Simulation summary

Task: estimate the PBEsol ΔSCF on HSE06 geometries result for an N atom (bonded to 3 Si at 1.70 to 1.76 Å; 2.9 Å from the defect's centre; 6.2 Å into the amorphous Si3N4 from the other interface) at an N vacancy (charge 0; spin moment 1 μB; 6.2 Å into the amorphous Si3N4 from the interface) in a stack of SiO₂ with an underlying Si₃N₄ layer (remark: atoms' shifts narrowly missed their lab check; one small model of the interface).
Answer: nitrogen 1s chemical shift excluding final-state screening, referred to the average photoemission line inside the amorphous Si₃N₄ film without the defect -0.13 eV and final-state contribution to the N 1s core-level shift relative to the mean line inside defect-free amorphous Si₃N₄ 0.03 eV

Task: estimate the r2SCAN ΔSCF on r2SCAN+rVV10 geometries result for an N atom (in C9H17HfN2; bonded to 2 C and Hf) of reacted HfCp(NMe2)3 (split into C9H17HfN2 (on Mo and O) and C2H6N (on Mo)) on p(2×1)-O/Mo(110) (0.5 ML, threefold hollow) (at a coverage of 0.89/nm²) (remark: not checked against measurements; other products may be lower).
Answer: initial-state part of the N 1s shift (relative to N bonded to 2 C and Hf in gaseous HfCp(NMe2)3, a mean over 3 such atoms, after adding the adsorbate-free surface's work function) 1.73 eV